Hf(OEt)4 adsorbed on TiN(111), with a full layer of O in the places of the next N, coverage 0.68 per nm², intact
functional: rev-vdW-DF2
remark: an idealized termination; at best metastable, as a reacted form is lower in r2SCAN+rVV10; a bond of the surface opens
min. d(O–Ti), adsorbate O to surface Ti: 1.90 Å

HCOOH on the rutile TiO2 (110) surface, bare, coverage 0.87 per nm², intact
functional: r2SCAN+rVV10
remark: at best metastable, as a reacted form is lower in r2SCAN+rVV10
min. d(O–Ti), adsorbate O to surface Ti: 2.08 Å
shortest O-H···O hydrogen bond length, from the adsorbate's H to the acceptor: 1.41 Å
largest Δr(O–H) upon adsorption: 0.091 Å
largest Δr(C–O) upon adsorption: -0.067 Å
largest Δr(C–H) upon adsorption: -0.003 Å

acetylacetone (enol) adsorbed on bare C54-TiSi2(001), coverage 0.64 per nm², intact
functional: r2SCAN+rVV10
remark: the thin slab distorts; the surface is metastable, as it has a lower form
min. d(O–Ti), adsorbate O to surface Ti: 1.87 Å
min. d(C–Si), adsorbate C to surface Si: 2.00 Å
largest Δr(C–O) upon adsorption: 0.230 Å
largest change in C-C bond length on adsorption: 0.109 Å
largest Δr(O–H) upon adsorption: -0.068 Å